{"formula": "GaAl2N3", "sg": "Cm", "case": "Pb substituting for Al (site 4 of 4), 1 in 12", "xc": "PBEsol", "total spin magnetic moment of the cell [μB]": 0.924, "largest local spin magnetic moment μ_spin [μB]": 0.152}
{"formula": "osmium ruthenium arsenide OsRuAs4", "sg": "#10", "case": "neutral arsenic vacancy defect (next to 1 As, 2 Os and 1 Ru), 24-atom supercell", "xc": "SCAN", "remark": "doubtful: the moment doesn't fit the electron count, so bands are partly filled on this k-mesh", "total spin magnetic moment of the cell [μB]": 0.668, "largest local spin magnetic moment μ_spin [μB]": 0.109}
{"formula": "α-sodium aluminate", "case": "neutral aluminum vacancy defect, biaxially strained by +1.2% in the (0001) plane (ordered-cell indices), supercell of 28 atoms", "xc": "RPBE", "total spin magnetic moment of the cell [μB]": 3.001, "largest local spin magnetic moment μ_spin [μB]": 0.341}
{"formula": "In2AlP2Sb", "sg": "#44", "case": "neutral indium vacancy defect (next to 4 P), 30-atom supercell", "xc": "AM05", "remark": "doubtful", "total spin magnetic moment of the cell [μB]": 0.325, "largest local spin magnetic moment μ_spin [μB]": 0.046}